Calculated properties

We ran DFT-PBE on the point defect Va$_{\mathrm{Sb}}^{0}$ (site 1 of 2) in ordered InAs$_{0.25}$Sb$_{0.75}$ in P$\bar{4}$m2 (32-atom cell) and found that its calculated energy gap between occupied and unoccupied states is 0.000 eV. When the point defect In$_{\mathrm{Sn}}$ (next to 3 Si and 1 Sn) in ordered Sn$_{0.4}$Si$_{0.6}$ in C2/m (25% In) is calculated with LDA (VWN), the calculated energy gap between occupied and unoccupied states is 0.000 eV. When the point defect La$_{\mathrm{Mg}}$ (site 2 of 2) in ordered Mg$_{0.5}$Zn$_{0.5}$O in P3m1 (25% La) is calculated with DFT-PBEsol, the calculated energy gap between occupied and unoccupied states is 0.000 eV. We ran DFT-PBEsol on the point defect Si$_{\mathrm{Ga}}$ (site 1 of 2) in gallium indium phosphide Ga$_2$InP$_3$ in P3m1 (1 in 8) and found that its calculated energy gap between occupied and unoccupied states is 0.000 eV. When the point defect H$_{\mathrm{i}}^{0}$ in wurtzite BP in P6$_3$mc (72-atom cell) is calculated with DFT (LDA) (remark: doubtful: the moment doesn't fit the electron count, so bands are partly filled on this k-mesh), the calculated energy gap between occupied and unoccupied states is 0.000 eV. When the point defect Sb$_{\mathrm{i}}^{0}$ in In$_2$Al$_3$As$_4$Sb in Cm (30-atom cell) is calculated with DFT-HSE06 (remark: doubtful: a missing or small moment may come from starting with too little spin, or none), the calculated energy gap between occupied and unoccupied states is 0.000 eV, the net μ$_{spin}$ per cell is 0.000 Bohr magnetons and the maximum local spin moment is 0.000 Bohr magnetons. We ran BLYP on a neutral As vacancy (site 2 of 2) in In2PAs in R3m (32-atom cell) and found that its calculated energy gap between occupied and unoccupied states is 0.000 eV. When the point defect Li$_{\mathrm{Pb}}^{0}$ in Li-Mg-Pb compound Li$_2$MgPb in P6$_3$/mmc (24-atom cell) is calculated with PBE+D3(BJ) (remark: doubtful: the moment doesn't fit the electron count, so bands are partly filled on this k-mesh), the calculated energy gap between occupied and unoccupied states is 0.000 eV. We ran DFT-PBEsol on the point defect Li$_{\mathrm{i}}^{0}$ in InGaPSb in Pmm2 (32-atom cell) and found that its calculated energy gap between occupied and unoccupied states is 0.000 eV. We ran SCAN on Ge$_5$Si in R3 and found that its calculated energy gap between occupied and unoccupied states is 0.000 eV. When the point defect As$_{\mathrm{S}}$ in a sheet of GaSBr (25% As) is calculated with DFT-HSE06 (remark: doubtful: the moment doesn't fit the electron count, so bands are partly filled on this k-mesh), the calculated energy gap between occupied and unoccupied states is 0.000 eV, the net μ$_{spin}$ per cell is 0.778 Bohr magnetons and the maximum local spin moment is 0.207 Bohr magnetons. When the point defect C$_{\mathrm{N}}$ (site 1 of 5) in GaB$_4$N$_5$ in R3m (20% C) is calculated with DFT-r2SCAN, the calculated energy gap between occupied and unoccupied states is 0.000 eV. When the point defect Sb$_{\mathrm{Ta}}^{0}$ in ordered Ta$_{0.25}$Nb$_{0.75}$Sb in Pmm2 (32-atom cell) is calculated with DFT-PBEsol, the calculated energy gap between occupied and unoccupied states is 0.000 eV. When the point defect Sb$_{\mathrm{Si}}$ (next to 3 Ge and 1 Si) in ordered Si$_{0.625}$Ge$_{0.375}$ in P$\bar{4}$3m (20% Sb) is calculated with DFT (LDA), the calculated energy gap between occupied and unoccupied states is 0.000 eV. When the point defect P$_{\mathrm{Se}}$ (site 1 of 4) in SnPtS$_2$Se$_2$ in P3m1 (1 in 12) is calculated with DFT-PBE (remark: doubtful: the moment doesn't fit the electron count, so bands are partly filled on this k-mesh), the calculated energy gap between occupied and unoccupied states is 0.000 eV. When the point defect Te$_{\mathrm{S}}$ in metacinnabar (HgS) (1 in 16) is calculated with DFT (LDA), the calculated energy gap between occupied and unoccupied states is 0.000 eV. When a sheet of HgSO4 is calculated with HSE06@PBE, the calculated energy gap between occupied and unoccupied states is 4.016 eV. We ran rSCAN on In$_3$Ga$_2$P$_3$Sb$_2$ in Cm and found that its calculated energy gap between occupied and unoccupied states is 0.172 eV. We ran DFT-PBEsol on the point defect Va$_{\mathrm{As}}^{0}$ in Ga$_3$AlP$_3$As in R3m (32-atom cell) and found that its calculated energy gap between occupied and unoccupied states is 0.000 eV. When TaNb$_5$As$_3$P$_3$ in C2 is calculated with DFT-PBE, the calculated energy gap between occupied and unoccupied states is 0.033 eV. When the point defect Va$_{\mathrm{W}}^{0}$ in a sheet of tungsten sulfide WS$_2$ (under +1.2% of biaxial strain in its plane, 36-atom cell) is calculated with HSEsol, the calculated energy gap between occupied and unoccupied states is 0.748 eV. We ran DFT-PBEsol on Mg2AsBr in #160 and found that its calculated energy gap between occupied and unoccupied states is 0.046 eV. We ran DFT-PBEsol on a neutral N vacancy (site 2 of 4) in Sc4AlInN6 in Cmmm (24-atom cell) and found that its calculated energy gap between occupied and unoccupied states is 0.000 eV. We ran DFT-r2SCAN on a neutral As-on-P antisite (site 1 of 2) in Ga6P2As3Sb in P3m1 (36-atom cell) and found that its calculated energy gap between occupied and unoccupied states is 0.000 eV. When ordered PbSe$_{0.25}$S$_{0.75}$ in Pm$\bar{3}$m is calculated with DFT (LDA), the calculated energy gap between occupied and unoccupied states is 0.087 eV. When the point defect Va$_{\mathrm{S}}^{0}$ (site 2 of 2) in ordered PbS$_{0.8}$Se$_{0.2}$ in C2/m (30-atom cell) is calculated with DFT-PBEsol, the calculated energy gap between occupied and unoccupied states is 0.168 eV. When Mo$_2$S$_2$SeTe in P3m1 is calculated with DFT (LDA), the calculated energy gap between occupied and unoccupied states is 0.057 eV. We ran DFT-PBEsol on the point defect As$_{\mathrm{S}}$ in ordered CdS$_{0.5}$Se$_{0.5}$ in R$\bar{3}$m (1 in 7) and found that its calculated energy gap between occupied and unoccupied states is 0.000 eV. When the point defect Zr$_{\mathrm{Sc}}$ (site 1 of 2) in ordered Sc$_{0.8}$In$_{0.2}$N in R$\bar{3}$m (25% Zr) is calculated with DFT-PBE, the calculated energy gap between occupied and unoccupied states is 0.000 eV. When the neutral point defect N_Al in InGaAl2N4 in P-42m (32-atom host supercell) is calculated with PBE0@PBE (remark: doubtful), the calculated energy gap between occupied and unoccupied states is 2.171 eV. We ran DFT-r2SCAN on the point defect Ni$_{\mathrm{Te}}^{0}$ in nickel telluride NiTe$_2$ in Pa$\bar{3}$ (24-atom cell) (remark: doubtful: the moment doesn't fit the electron count, so bands are partly filled on this k-mesh) and found that its calculated energy gap between occupied and unoccupied states is 0.000 eV. We ran GFN1-xTB (tight binding) on Si$_6$Ge$_5$C in Cm and found that its calculated energy gap between occupied and unoccupied states is 0.153 eV.